First-principles data

## Sn on W's site in free-standing monolayer 2H-WSe2
r²SCAN+rVV10 results
remark: a lower bound, as the guest's own compounds aren't counted; not checked against measurements
formation energy when neutral (W-rich, with Sn from α-Sn): 4.17 eV
formation energy when neutral (Se-rich, with Sn from α-Sn): 2.55 eV